Relaxed structures from a DFT study of Si at the coincidence interface of Rh(111) with Ti(0001)

They can include metastable forms and reference structures, such as a clean host or a free molecule. Learned potentials proposed many of the starting structures, and made any amorphous part.

A periodic cell (Rh96SiTi52), relaxed in r2SCAN with the first 29 atoms held:
149
Lattice="10.749 0 0 -5.3745 9.3089 0 -5.3745 3.103 22.1486" pbc="T T T"
Ti -4.969 7.659 18.939
Ti -3.785 2.795 19.011
Ti -0.864 3.446 18.991
Ti 2.001 4.011 18.991
Ti 4.849 4.749 19.002
Ti -2.893 5.594 19.023
Ti 0.08 6.21 18.991
Ti 2.954 6.893 19.023
Ti -1.983 8.308 19.002
Ti 0.976 9.065 19.011
Ti -7.024 9.92 19.002
Ti -4.219 10.489 19.023
Ti -1.349 11.116 19.011
Rh 0.406 4.556 21.026
Rh -6.277 6.887 21.047
Rh -3.647 6.912 21.047
Rh -4.983 9.177 21.047
Rh -2.258 4.454 21.055
Rh -4.87 4.568 21.092
Rh 3.139 4.638 21.051
Rh -1.033 6.882 21.051
Rh 1.65 6.914 21.055
Rh -7.695 9.118 21.092
Rh -2.342 9.29 21.092
Rh -6.264 11.456 21.051
Rh -3.549 11.609 21.055
Rh 0.303 9.237 21.178
Rh -8.971 11.435 21.178
Rh -0.864 11.614 21.178
Rh 1.781 0.657 1.211
Rh 4.459 0.672 1.184
Rh 7.13 0.709 1.185
Rh 9.822 0.722 1.213
Rh 0.422 3.011 1.187
Rh 3.097 2.987 1.176
Rh 5.763 3.003 1.185
Rh 8.45 3.025 1.182
Rh -0.944 5.33 1.181
Rh 4.404 5.325 1.212
Rh 7.09 5.329 1.211
Rh 1.747 5.352 1.181
Rh -2.249 7.642 1.214
Rh 0.429 7.681 1.182
Rh 3.106 7.702 1.212
Rh 5.784 7.666 1.251
Rh 1.757 2.238 3.369
Rh 4.439 2.236 3.368
Rh 7.128 2.25 3.373
Rh -0.927 2.254 3.371
Rh -2.277 4.572 3.374
Rh 0.409 4.567 3.367
Rh 3.084 4.564 3.366
Rh 5.771 4.564 3.384
Rh -3.617 6.887 3.398
Rh -0.922 6.888 3.375
Rh 1.756 6.898 3.381
Rh 4.432 6.893 3.394
Rh -4.957 9.225 3.393
Rh -2.265 9.212 3.379
Rh 0.42 9.224 3.373
Rh 3.1 9.234 3.379
Rh 3.101 1.483 5.54
Rh 5.788 1.475 5.544
Rh 8.491 1.472 5.538
Rh 1.753 3.806 5.542
Rh 0.397 6.109 5.547
Rh 0.429 1.472 5.559
Rh -0.932 3.789 5.559
Rh 4.443 3.804 5.555
Rh 7.135 3.784 5.557
Rh -2.273 6.113 5.568
Rh 3.082 6.128 5.569
Rh 5.782 6.12 5.559
Rh 4.44 8.448 5.553
Rh -3.604 8.453 5.564
Rh -0.937 8.454 5.551
Rh 1.74 8.455 5.553
Rh 0.438 3.045 7.737
Rh 5.782 3.047 7.748
Rh 3.071 3.062 7.714
Rh -3.625 5.308 7.736
Rh -4.959 7.694 7.726
Rh 0.372 7.664 7.737
Rh 3.076 7.694 7.73
Rh -6.261 9.992 7.708
Rh -0.932 10.024 7.747
Rh 1.762 10.024 7.737
Rh -2.254 2.998 7.755
Rh -0.933 5.316 7.762
Rh 1.733 5.361 7.762
Rh 4.413 5.38 7.754
Rh -2.288 7.662 7.76
Rh -3.574 10.026 7.752
Si 0.54 9.184 9.655
Rh -0.737 2.165 9.92
Rh 4.419 2.343 9.895
Rh -3.663 6.832 9.896
Rh 7.022 2.193 10.044
Rh 1.621 6.962 9.991
Rh 4.432 7.009 9.957
Rh -4.724 9.197 10.042
Rh 3.169 9.342 9.957
Rh 1.865 2.269 10.086
Rh -2.319 4.491 10.05
Rh 0.404 4.553 10.137
Rh 5.734 4.605 10.059
Rh 3.085 4.697 10.103
Rh -1.023 6.775 10.056
Rh -1.964 9.157 10.111
Ti -1.923 2.559 11.809
Ti 2.703 7.998 11.807
Ti -0.08 10.665 11.834
Ti 4.745 6.166 12.131
Ti -3.221 7.306 12.068
Ti -0.229 7.905 12.1
Ti -5.645 9.375 12.13
Ti -2.794 10.096 12.117
Ti 0.75 2.932 12.2
Ti 3.613 3.497 12.162
Ti -4.118 4.135 12.174
Ti -1.198 5.223 12.164
Ti 1.679 5.544 12.211
Rh 2.086 10.128 12.782
Ti -4.959 7.678 14.343
Ti -0.933 3.398 14.378
Ti -2.985 5.509 14.367
Ti 0.002 6.235 14.418
Ti 2.937 6.95 14.353
Ti -2.019 8.335 14.375
Ti -4.19 10.465 14.415
Ti -1.27 11.154 14.398
Ti 2.054 4.004 14.47
Ti 4.918 4.71 14.458
Ti -3.788 2.593 14.556
Ti 0.812 9.022 14.594
Ti -7.015 9.827 14.596
Ti 0.755 2.839 16.734
Ti 3.73 3.532 16.749
Ti -4.127 4.381 16.733
Ti -1.266 5.051 16.736
Ti 1.685 5.756 16.728
Ti -6.212 6.439 16.684
Ti -3.302 7.189 16.676
Ti 2.514 8.527 16.731
Ti -5.367 9.291 16.736
Ti -2.531 10.008 16.699
Ti -0.457 7.89 16.768
Ti 0.384 10.76 16.77
Ti -7.487 11.497 16.753

A periodic cell (Rh96Ti52), relaxed in r2SCAN with the first 29 atoms held:
148
Lattice="10.749 0 0 -5.3745 9.3089 0 -5.3745 3.103 22.1486" pbc="T T T"
Ti -4.969 7.659 18.939
Ti -3.785 2.795 19.011
Ti -0.864 3.446 18.991
Ti 2.001 4.011 18.991
Ti 4.849 4.749 19.002
Ti -2.893 5.594 19.023
Ti 0.08 6.21 18.991
Ti 2.954 6.893 19.023
Ti -1.983 8.308 19.002
Ti 0.976 9.065 19.011
Ti -7.024 9.92 19.002
Ti -4.219 10.489 19.023
Ti -1.349 11.116 19.011
Rh 0.406 4.556 21.026
Rh -6.277 6.887 21.047
Rh -3.647 6.912 21.047
Rh -4.983 9.177 21.047
Rh -2.258 4.454 21.055
Rh -4.87 4.568 21.092
Rh 3.139 4.638 21.051
Rh -1.033 6.882 21.051
Rh 1.65 6.914 21.055
Rh -7.695 9.118 21.092
Rh -2.342 9.29 21.092
Rh -6.264 11.456 21.051
Rh -3.549 11.609 21.055
Rh 0.303 9.237 21.178
Rh -8.971 11.435 21.178
Rh -0.864 11.614 21.178
Rh 1.769 0.664 1.22
Rh 4.447 0.679 1.192
Rh 7.116 0.715 1.19
Rh 9.808 0.729 1.221
Rh 0.411 3.018 1.2
Rh 3.086 2.995 1.189
Rh 5.75 3.01 1.188
Rh 8.436 3.03 1.19
Rh -0.952 5.334 1.19
Rh 4.391 5.333 1.223
Rh 7.078 5.335 1.219
Rh 1.736 5.359 1.191
Rh -2.259 7.648 1.223
Rh 0.419 7.688 1.193
Rh 3.094 7.713 1.218
Rh 5.771 7.673 1.258
Rh 4.422 2.246 3.38
Rh -0.951 2.27 3.383
Rh 1.737 2.251 3.388
Rh 7.103 2.259 3.381
Rh -2.301 4.578 3.394
Rh 0.394 4.579 3.383
Rh 3.069 4.573 3.398
Rh 5.752 4.571 3.395
Rh -3.635 6.894 3.404
Rh -0.937 6.896 3.39
Rh 1.739 6.91 3.395
Rh 4.412 6.907 3.407
Rh -4.978 9.237 3.402
Rh -2.279 9.22 3.392
Rh 0.402 9.232 3.391
Rh 3.078 9.249 3.392
Rh 3.074 1.499 5.548
Rh 0.396 1.493 5.568
Rh 5.763 1.48 5.572
Rh 8.46 1.494 5.553
Rh -0.95 3.799 5.586
Rh 1.735 3.815 5.587
Rh 4.417 3.807 5.588
Rh 7.106 3.792 5.585
Rh -2.296 6.118 5.574
Rh 0.381 6.12 5.566
Rh 3.056 6.147 5.586
Rh 5.753 6.131 5.57
Rh -3.634 8.462 5.562
Rh -0.954 8.461 5.579
Rh 1.715 8.472 5.586
Rh 4.405 8.477 5.57
Rh -5.004 7.701 7.71
Rh -2.309 7.654 7.743
Rh -6.309 10.043 7.74
Rh -3.609 10.037 7.726
Rh -2.294 3.035 7.8
Rh 5.744 3.048 7.776
Rh 0.409 3.051 7.781
Rh 3.083 3.06 7.801
Rh -3.656 5.34 7.75
Rh -0.954 5.349 7.775
Rh 1.708 5.384 7.787
Rh 4.378 5.396 7.768
Rh 0.355 7.691 7.825
Rh 3.03 7.714 7.762
Rh -0.969 10.006 7.776
Rh 1.716 10.031 7.804
Rh -3.733 6.88 9.927
Rh -4.92 9.251 9.891
Ti 0.416 9.354 9.876
Rh 1.834 2.244 10.049
Rh 5.675 4.596 10.036
Rh 4.373 7.045 9.973
Rh -2.271 9.155 10.006
Rh 3.108 9.362 10.03
Rh 4.469 2.209 10.071
Rh -0.879 2.26 10.092
Rh 7.086 2.283 10.071
Rh -2.358 4.561 10.06
Rh 0.399 4.598 10.08
Rh 3.055 4.7 10.105
Rh -1.031 6.861 10.086
Rh 1.649 7.054 10.122
Ti -2.168 2.065 12.091
Ti 0.777 2.833 12.098
Ti 3.763 3.503 12.079
Ti -4.067 4.232 12.096
Ti -1.17 5.009 12.114
Ti 1.695 5.61 12.141
Ti 4.638 6.263 12.115
Ti -3.164 7.244 12.108
Ti 2.516 8.433 12.101
Ti -5.471 9.275 12.098
Ti -2.367 10.064 12.101
Ti -0.351 7.824 12.171
Rh 0.448 10.678 12.472
Ti -0.838 3.297 14.366
Ti 2.101 3.982 14.372
Ti 4.965 4.717 14.429
Ti -2.895 5.469 14.361
Ti 0.044 6.169 14.392
Ti 2.924 6.881 14.374
Ti -4.947 7.6 14.357
Ti -2.048 8.31 14.441
Ti -6.985 9.775 14.421
Ti -4.096 10.442 14.358
Ti -3.726 2.596 14.49
Ti 0.872 9.096 14.451
Ti -1.183 11.162 14.473
Ti 0.802 2.835 16.724
Ti 3.728 3.544 16.738
Ti -4.114 4.352 16.713
Ti -1.254 5.032 16.728
Ti 1.691 5.711 16.735
Ti -6.199 6.427 16.695
Ti -3.294 7.158 16.692
Ti -0.375 7.896 16.736
Ti 2.532 8.553 16.705
Ti -5.374 9.312 16.687
Ti -2.532 10.013 16.709
Ti -7.459 11.462 16.738
Ti 0.417 10.737 16.754

A periodic cell (Rh95SiTi52), relaxed in r2SCAN with the first 29 atoms held:
148
Lattice="10.749 0 0 -5.3745 9.3089 0 -5.3745 3.103 22.1486" pbc="T T T"
Ti -4.969 7.659 18.939
Ti -3.785 2.795 19.011
Ti -0.864 3.446 18.991
Ti 2.001 4.011 18.991
Ti 4.849 4.749 19.002
Ti -2.893 5.594 19.023
Ti 0.08 6.21 18.991
Ti 2.954 6.893 19.023
Ti -1.983 8.308 19.002
Ti 0.976 9.065 19.011
Ti -7.024 9.92 19.002
Ti -4.219 10.489 19.023
Ti -1.349 11.116 19.011
Rh 0.406 4.556 21.026
Rh -6.277 6.887 21.047
Rh -3.647 6.912 21.047
Rh -4.983 9.177 21.047
Rh -2.258 4.454 21.055
Rh -4.87 4.568 21.092
Rh 3.139 4.638 21.051
Rh -1.033 6.882 21.051
Rh 1.65 6.914 21.055
Rh -7.695 9.118 21.092
Rh -2.342 9.29 21.092
Rh -6.264 11.456 21.051
Rh -3.549 11.609 21.055
Rh 0.303 9.237 21.178
Rh -8.971 11.435 21.178
Rh -0.864 11.614 21.178
Rh 1.778 0.656 1.219
Rh 4.455 0.668 1.194
Rh 7.122 0.704 1.194
Rh 9.815 0.722 1.223
Rh 0.419 3.006 1.191
Rh 3.093 2.981 1.191
Rh 5.757 2.996 1.193
Rh 8.443 3.019 1.189
Rh -0.947 5.322 1.195
Rh 1.743 5.345 1.191
Rh 4.399 5.318 1.223
Rh 7.085 5.321 1.218
Rh -2.251 7.637 1.222
Rh 0.424 7.676 1.188
Rh 3.097 7.697 1.223
Rh 5.781 7.659 1.26
Rh -0.938 2.24 3.377
Rh 1.748 2.231 3.396
Rh 4.432 2.224 3.391
Rh 7.12 2.241 3.389
Rh -2.283 4.559 3.392
Rh 0.403 4.56 3.395
Rh 3.076 4.553 3.395
Rh 5.766 4.552 3.398
Rh -3.631 6.88 3.389
Rh -0.926 6.875 3.39
Rh 1.756 6.895 3.378
Rh 4.426 6.889 3.404
Rh -4.965 9.221 3.403
Rh -2.269 9.201 3.397
Rh 0.413 9.212 3.391
Rh 3.094 9.233 3.395
Rh 0.412 1.467 5.574
Rh 3.101 1.462 5.584
Rh 5.782 1.456 5.583
Rh 8.474 1.462 5.577
Rh -0.937 3.793 5.601
Rh 1.753 3.791 5.584
Rh 4.433 3.791 5.584
Rh 7.12 3.768 5.581
Rh -2.276 6.091 5.583
Rh 0.388 6.107 5.591
Rh 3.073 6.125 5.574
Rh 5.776 6.108 5.566
Rh -3.621 8.431 5.565
Rh -0.941 8.438 5.575
Rh 1.737 8.443 5.577
Rh 4.429 8.448 5.576
Si -0.939 5.317 7.688
Rh -2.285 7.607 7.748
Rh -4.968 7.656 7.714
Rh 3.05 7.683 7.749
Rh -2.249 3.025 7.79
Rh 0.416 3.038 7.779
Rh 3.087 3.034 7.785
Rh 5.771 3.009 7.781
Rh -3.609 5.296 7.751
Rh 1.707 5.34 7.781
Rh 4.406 5.361 7.755
Rh 0.367 7.625 7.776
Rh -6.278 10.01 7.751
Rh -3.592 10.002 7.751
Rh -0.935 9.97 7.779
Rh 1.757 10.002 7.778
Rh -3.702 6.81 9.949
Rh 4.398 6.983 9.945
Rh -4.871 9.186 9.931
Rh 5.674 4.546 10.031
Rh -1.011 6.788 10.011
Rh -2.218 9.123 10.029
Rh 3.126 9.306 10.019
Rh -0.845 2.204 10.078
Rh 1.842 2.223 10.069
Rh 4.456 2.2 10.059
Rh 7.083 2.228 10.079
Rh -2.341 4.483 10.068
Rh 0.393 4.556 10.082
Rh 3.063 4.652 10.068
Rh 1.688 6.956 10.077
Rh 0.421 9.242 10.067
Ti -2.139 2.193 12.107
Ti 0.742 2.902 12.126
Ti 3.716 3.514 12.094
Ti -4.03 4.336 12.115
Ti -1.185 5.091 12.117
Ti 1.687 5.658 12.138
Ti 4.609 6.311 12.114
Ti -3.225 7.293 12.116
Ti -0.356 7.911 12.074
Ti 2.463 8.484 12.111
Ti -5.534 9.35 12.105
Ti -2.576 10.107 12.112
Ti 0.407 10.739 12.176
Ti -3.737 2.661 14.429
Ti -0.857 3.369 14.382
Ti 2.075 4.039 14.386
Ti 4.949 4.737 14.405
Ti -2.903 5.527 14.377
Ti 0.016 6.241 14.374
Ti 2.925 6.93 14.381
Ti -4.965 7.658 14.356
Ti -2.012 8.383 14.402
Ti 0.849 9.069 14.421
Ti -7.071 9.831 14.407
Ti -4.16 10.493 14.374
Ti -1.263 11.212 14.425
Ti 0.797 2.859 16.736
Ti 3.727 3.567 16.741
Ti -4.127 4.367 16.712
Ti -1.253 5.06 16.737
Ti 1.675 5.738 16.736
Ti -6.199 6.433 16.692
Ti -3.292 7.198 16.689
Ti -0.397 7.917 16.74
Ti 2.514 8.574 16.711
Ti -5.409 9.333 16.691
Ti -2.54 10.028 16.709
Ti -7.479 11.482 16.74
Ti 0.405 10.755 16.768

A periodic cell (Rh95SiTi52), relaxed in r2SCAN with the first 29 atoms held:
148
Lattice="10.749 0 0 -5.3745 9.3089 0 -5.3745 3.103 22.1486" pbc="T T T"
Ti -4.969 7.659 18.939
Ti -3.785 2.795 19.011
Ti -0.864 3.446 18.991
Ti 2.001 4.011 18.991
Ti 4.849 4.749 19.002
Ti -2.893 5.594 19.023
Ti 0.08 6.21 18.991
Ti 2.954 6.893 19.023
Ti -1.983 8.308 19.002
Ti 0.976 9.065 19.011
Ti -7.024 9.92 19.002
Ti -4.219 10.489 19.023
Ti -1.349 11.116 19.011
Rh 0.406 4.556 21.026
Rh -6.277 6.887 21.047
Rh -3.647 6.912 21.047
Rh -4.983 9.177 21.047
Rh -2.258 4.454 21.055
Rh -4.87 4.568 21.092
Rh 3.139 4.638 21.051
Rh -1.033 6.882 21.051
Rh 1.65 6.914 21.055
Rh -7.695 9.118 21.092
Rh -2.342 9.29 21.092
Rh -6.264 11.456 21.051
Rh -3.549 11.609 21.055
Rh 0.303 9.237 21.178
Rh -8.971 11.435 21.178
Rh -0.864 11.614 21.178
Rh 1.775 0.649 1.222
Rh 4.453 0.664 1.191
Rh 7.12 0.702 1.192
Rh 9.812 0.714 1.226
Rh 0.415 3.007 1.195
Rh 3.092 2.981 1.19
Rh 5.755 2.995 1.192
Rh 8.439 3.016 1.192
Rh -0.951 5.321 1.191
Rh 1.74 5.346 1.191
Rh 4.396 5.318 1.223
Rh 7.081 5.32 1.22
Rh -2.256 7.632 1.222
Rh 0.422 7.672 1.194
Rh 3.098 7.696 1.219
Rh 5.776 7.657 1.259
Rh -0.94 2.244 3.392
Rh 1.747 2.224 3.395
Rh 4.428 2.218 3.389
Rh 7.114 2.235 3.39
Rh 0.401 4.548 3.379
Rh 3.072 4.549 3.394
Rh 5.759 4.548 3.397
Rh -2.288 4.555 3.395
Rh -3.625 6.873 3.407
Rh -0.927 6.873 3.391
Rh 1.743 6.887 3.394
Rh 4.419 6.885 3.408
Rh -4.967 9.216 3.406
Rh -2.279 9.202 3.382
Rh 0.408 9.208 3.386
Rh 3.095 9.233 3.381
Rh 8.468 1.45 5.573
Rh 0.417 1.459 5.584
Rh 3.1 1.452 5.579
Rh 5.773 1.457 5.576
Rh -0.935 3.774 5.581
Rh 1.74 3.789 5.582
Rh 4.421 3.78 5.584
Rh 7.119 3.763 5.585
Rh -2.291 6.087 5.577
Rh 0.387 6.121 5.598
Rh 3.07 6.117 5.577
Rh 5.765 6.103 5.574
Rh -3.617 8.434 5.569
Rh -0.936 8.424 5.586
Rh 1.721 8.442 5.585
Rh 4.42 8.447 5.567
Rh -4.979 7.656 7.716
Si 0.373 7.662 7.701
Rh 3.021 7.683 7.75
Rh -6.291 9.993 7.749
Rh -3.585 9.989 7.748
Rh -2.269 2.993 7.782
Rh 0.418 3.02 7.777
Rh 3.079 3.029 7.785
Rh 5.754 3.001 7.779
Rh -3.639 5.295 7.752
Rh -0.947 5.319 7.782
Rh 1.703 5.372 7.778
Rh 4.391 5.362 7.756
Rh -2.27 7.612 7.759
Rh -0.914 9.93 7.784
Rh 1.747 9.997 7.777
Rh -4.891 9.182 9.921
Rh 5.667 4.541 10.019
Rh -3.726 6.804 9.953
Rh 1.646 6.967 10.024
Rh 4.377 6.984 9.953
Rh -2.239 9.125 10.043
Rh 3.108 9.296 10.031
Rh -0.857 2.198 10.057
Rh 1.829 2.22 10.057
Rh 4.443 2.2 10.066
Rh 7.073 2.229 10.071
Rh -2.345 4.474 10.073
Rh 0.39 4.557 10.098
Rh 3.052 4.657 10.068
Rh -1.032 6.807 10.072
Rh 0.403 9.238 10.062
Ti -2.134 2.211 12.097
Ti 0.74 2.905 12.121
Ti 3.721 3.519 12.091
Ti -4.034 4.355 12.115
Ti -1.185 5.094 12.132
Ti 1.695 5.672 12.114
Ti 4.619 6.317 12.11
Ti -3.2 7.297 12.111
Ti -0.329 7.923 12.099
Ti 2.471 8.497 12.124
Ti -5.529 9.352 12.101
Ti -2.565 10.113 12.125
Ti 0.416 10.743 12.165
Ti -4.958 7.66 14.35
Ti -3.729 2.665 14.425
Ti -0.855 3.368 14.382
Ti 2.078 4.047 14.377
Ti 4.952 4.741 14.407
Ti -2.901 5.536 14.38
Ti 0.032 6.244 14.378
Ti 2.928 6.929 14.377
Ti -2.011 8.383 14.411
Ti 0.853 9.086 14.429
Ti -7.06 9.84 14.409
Ti -4.157 10.499 14.376
Ti -1.251 11.218 14.427
Ti 0.799 2.861 16.736
Ti 3.724 3.569 16.739
Ti -4.126 4.365 16.713
Ti -1.25 5.063 16.737
Ti 1.679 5.737 16.735
Ti -6.196 6.436 16.69
Ti -3.294 7.199 16.691
Ti -0.396 7.918 16.741
Ti 2.517 8.573 16.711
Ti -5.406 9.334 16.69
Ti -2.537 10.029 16.71
Ti -7.478 11.482 16.74
Ti 0.408 10.76 16.768

A periodic cell (Rh95SiTi52), relaxed in r2SCAN with the first 29 atoms held:
148
Lattice="10.749 0 0 -5.3745 9.3089 0 -5.3745 3.103 22.1486" pbc="T T T"
Ti -4.969 7.659 18.939
Ti -3.785 2.795 19.011
Ti -0.864 3.446 18.991
Ti 2.001 4.011 18.991
Ti 4.849 4.749 19.002
Ti -2.893 5.594 19.023
Ti 0.08 6.21 18.991
Ti 2.954 6.893 19.023
Ti -1.983 8.308 19.002
Ti 0.976 9.065 19.011
Ti -7.024 9.92 19.002
Ti -4.219 10.489 19.023
Ti -1.349 11.116 19.011
Rh 0.406 4.556 21.026
Rh -6.277 6.887 21.047
Rh -3.647 6.912 21.047
Rh -4.983 9.177 21.047
Rh -2.258 4.454 21.055
Rh -4.87 4.568 21.092
Rh 3.139 4.638 21.051
Rh -1.033 6.882 21.051
Rh 1.65 6.914 21.055
Rh -7.695 9.118 21.092
Rh -2.342 9.29 21.092
Rh -6.264 11.456 21.051
Rh -3.549 11.609 21.055
Rh 0.303 9.237 21.178
Rh -8.971 11.435 21.178
Rh -0.864 11.614 21.178
Rh 1.777 0.65 1.218
Rh 4.455 0.664 1.195
Rh 7.124 0.698 1.194
Rh 9.817 0.713 1.224
Rh 0.421 3.002 1.197
Rh 3.095 2.98 1.188
Rh 5.759 2.995 1.19
Rh 8.444 3.012 1.195
Rh -0.946 5.321 1.196
Rh 1.745 5.346 1.193
Rh 4.4 5.318 1.222
Rh 7.085 5.322 1.22
Rh -2.252 7.636 1.222
Rh 0.426 7.672 1.19
Rh 3.102 7.697 1.22
Rh 5.779 7.66 1.259
Rh -0.937 2.242 3.394
Rh 1.746 2.228 3.383
Rh 4.434 2.217 3.384
Rh 7.124 2.237 3.376
Rh 3.079 4.545 3.391
Rh 5.766 4.545 3.396
Rh -2.285 4.553 3.394
Rh 0.405 4.554 3.395
Rh -3.619 6.874 3.405
Rh -0.926 6.866 3.38
Rh 1.747 6.886 3.397
Rh 4.427 6.884 3.405
Rh -4.959 9.217 3.407
Rh -2.264 9.2 3.395
Rh 0.411 9.21 3.39
Rh 3.092 9.226 3.399
Rh 5.767 1.448 5.592
Rh 0.43 1.46 5.579
Rh 3.115 1.456 5.583
Rh 8.468 1.452 5.577
Rh -0.935 3.768 5.591
Rh 1.748 3.784 5.578
Rh 4.433 3.786 5.572
Rh 7.124 3.755 5.579
Rh -2.278 6.088 5.572
Rh 0.388 6.11 5.584
Rh 3.073 6.113 5.579
Rh 5.778 6.096 5.57
Rh -3.615 8.43 5.568
Rh -0.941 8.448 5.599
Rh 1.737 8.44 5.58
Rh 4.434 8.446 5.573
Rh -3.63 5.283 7.75
Rh 4.413 5.353 7.749
Rh -4.962 7.657 7.713
Rh 3.06 7.684 7.747
Si -0.913 9.967 7.718
Rh -2.267 2.978 7.779
Rh 0.436 3.006 7.777
Rh 3.098 3.027 7.777
Rh 5.751 2.981 7.777
Rh -0.941 5.307 7.778
Rh 1.73 5.343 7.777
Rh -2.292 7.607 7.753
Rh 0.368 7.669 7.787
Rh -6.263 9.994 7.753
Rh -3.526 9.99 7.755
Rh 1.731 9.988 7.784
Rh -3.699 6.792 9.948
Rh 4.415 6.972 9.924
Rh -4.852 9.171 9.95
Rh 4.446 2.178 10.036
Rh 5.673 4.529 10.027
Rh -2.205 9.131 10.009
Rh 3.142 9.289 10.023
Rh -0.834 2.188 10.057
Rh 1.845 2.222 10.068
Rh 7.077 2.211 10.085
Rh -2.328 4.463 10.058
Rh 0.406 4.554 10.081
Rh 3.07 4.651 10.059
Rh -1.008 6.813 10.076
Rh 1.712 6.962 10.066
Rh 0.429 9.232 10.079
Ti -2.146 2.23 12.087
Ti 0.737 2.909 12.125
Ti 3.716 3.522 12.083
Ti -4.037 4.383 12.112
Ti -1.193 5.11 12.12
Ti 1.672 5.672 12.12
Ti 4.585 6.331 12.103
Ti -3.218 7.322 12.103
Ti -0.356 7.939 12.12
Ti 2.433 8.525 12.116
Ti -5.548 9.369 12.104
Ti -2.584 10.115 12.116
Ti 0.397 10.766 12.186
Ti -4.968 7.665 14.347
Ti -3.738 2.683 14.426
Ti -0.867 3.38 14.377
Ti 2.071 4.058 14.375
Ti 4.938 4.747 14.4
Ti -2.907 5.553 14.373
Ti 0.016 6.246 14.385
Ti 2.911 6.952 14.372
Ti -2.029 8.4 14.411
Ti 0.847 9.095 14.436
Ti -7.081 9.852 14.403
Ti -4.166 10.507 14.376
Ti -1.275 11.227 14.427
Ti 0.793 2.868 16.734
Ti 3.72 3.575 16.739
Ti -4.131 4.374 16.709
Ti -1.258 5.065 16.737
Ti 1.675 5.744 16.735
Ti -6.204 6.442 16.687
Ti -3.299 7.206 16.69
Ti -0.403 7.922 16.744
Ti 2.512 8.579 16.713
Ti -5.413 9.339 16.688
Ti -2.543 10.036 16.713
Ti -7.483 11.486 16.739
Ti 0.401 10.769 16.769

A periodic cell (Rh95SiTi52), relaxed in r2SCAN with the first 29 atoms held:
148
Lattice="10.749 0 0 -5.3745 9.3089 0 -5.3745 3.103 22.1486" pbc="T T T"
Ti -4.969 7.659 18.939
Ti -3.785 2.795 19.011
Ti -0.864 3.446 18.991
Ti 2.001 4.011 18.991
Ti 4.849 4.749 19.002
Ti -2.893 5.594 19.023
Ti 0.08 6.21 18.991
Ti 2.954 6.893 19.023
Ti -1.983 8.308 19.002
Ti 0.976 9.065 19.011
Ti -7.024 9.92 19.002
Ti -4.219 10.489 19.023
Ti -1.349 11.116 19.011
Rh 0.406 4.556 21.026
Rh -6.277 6.887 21.047
Rh -3.647 6.912 21.047
Rh -4.983 9.177 21.047
Rh -2.258 4.454 21.055
Rh -4.87 4.568 21.092
Rh 3.139 4.638 21.051
Rh -1.033 6.882 21.051
Rh 1.65 6.914 21.055
Rh -7.695 9.118 21.092
Rh -2.342 9.29 21.092
Rh -6.264 11.456 21.051
Rh -3.549 11.609 21.055
Rh 0.303 9.237 21.178
Rh -8.971 11.435 21.178
Rh -0.864 11.614 21.178
Rh 1.775 0.655 1.218
Rh 4.452 0.667 1.191
Rh 7.121 0.699 1.197
Rh 9.815 0.715 1.226
Rh 0.417 3.007 1.193
Rh 3.09 2.982 1.19
Rh 5.754 2.997 1.192
Rh 8.442 3.02 1.192
Rh -0.948 5.323 1.193
Rh 1.741 5.346 1.193
Rh 4.396 5.319 1.222
Rh 7.082 5.323 1.218
Rh -2.255 7.636 1.226
Rh 0.423 7.671 1.192
Rh 3.098 7.696 1.221
Rh 5.777 7.659 1.258
Rh -0.941 2.248 3.393
Rh 1.747 2.227 3.395
Rh 4.43 2.22 3.388
Rh 7.116 2.238 3.386
Rh -2.29 4.55 3.379
Rh 0.398 4.56 3.397
Rh 3.075 4.551 3.394
Rh 5.764 4.551 3.397
Rh -3.622 6.876 3.404
Rh -0.933 6.877 3.396
Rh 1.742 6.888 3.399
Rh 4.425 6.887 3.407
Rh -4.974 9.225 3.39
Rh -2.271 9.2 3.392
Rh 0.416 9.216 3.375
Rh 3.09 9.229 3.398
Rh 0.413 1.456 5.575
Rh 3.101 1.469 5.574
Rh 5.779 1.453 5.572
Rh 8.466 1.455 5.585
Rh -0.946 3.778 5.584
Rh 1.743 3.79 5.59
Rh 4.433 3.784 5.581
Rh 7.125 3.77 5.577
Rh -2.29 6.114 5.606
Rh 0.39 6.109 5.588
Rh 3.072 6.125 5.583
Rh 5.767 6.098 5.567
Rh -3.613 8.432 5.573
Rh -0.954 8.436 5.591
Rh 1.726 8.448 5.58
Rh 4.432 8.448 5.567
Si -2.298 7.623 7.667
Rh -4.942 7.654 7.714
Rh 3.053 7.687 7.75
Rh -3.581 9.982 7.744
Rh -2.265 2.996 7.782
Rh 0.421 3.015 7.78
Rh 3.088 3.03 7.782
Rh 5.764 3.005 7.781
Rh -3.633 5.293 7.752
Rh -0.955 5.323 7.785
Rh 1.717 5.352 7.783
Rh 4.407 5.361 7.752
Rh 0.333 7.644 7.789
Rh -6.273 9.991 7.751
Rh -0.939 9.978 7.771
Rh 1.743 9.992 7.78
Rh -3.693 6.808 9.909
Rh 4.397 6.979 9.941
Rh 5.671 4.539 10.039
Rh -2.242 9.093 9.952
Rh -4.872 9.176 9.954
Rh 3.122 9.298 10.021
Rh -0.841 2.194 10.053
Rh 1.84 2.22 10.06
Rh 4.448 2.194 10.073
Rh 7.078 2.221 10.064
Rh -2.33 4.472 10.087
Rh 0.405 4.552 10.103
Rh 3.066 4.65 10.053
Rh -1.031 6.807 10.068
Rh 1.693 6.958 10.07
Rh 0.4 9.234 10.092
Ti -2.128 2.219 12.09
Ti 0.753 2.896 12.125
Ti 3.715 3.513 12.095
Ti -4.023 4.357 12.117
Ti -1.169 5.098 12.14
Ti 1.695 5.664 12.128
Ti 4.617 6.316 12.1
Ti -3.189 7.303 12.088
Ti -0.331 7.92 12.112
Ti 2.473 8.501 12.116
Ti -5.521 9.359 12.12
Ti -2.545 10.104 12.079
Ti 0.429 10.762 12.181
Ti -4.952 7.648 14.35
Ti -3.72 2.677 14.429
Ti -0.848 3.362 14.383
Ti 2.077 4.052 14.382
Ti 4.953 4.741 14.403
Ti -2.895 5.545 14.376
Ti 0.037 6.245 14.389
Ti 2.934 6.938 14.373
Ti -2.02 8.396 14.392
Ti 0.863 9.087 14.435
Ti -7.066 9.848 14.408
Ti -4.131 10.498 14.369
Ti -1.255 11.208 14.42
Ti 0.801 2.862 16.735
Ti 3.727 3.568 16.739
Ti -4.124 4.373 16.71
Ti -1.25 5.06 16.737
Ti 1.683 5.741 16.737
Ti -6.196 6.437 16.689
Ti -3.289 7.204 16.689
Ti -0.399 7.923 16.741
Ti 2.519 8.572 16.71
Ti -5.403 9.336 16.686
Ti -2.534 10.03 16.712
Ti -7.477 11.483 16.742
Ti 0.41 10.764 16.768
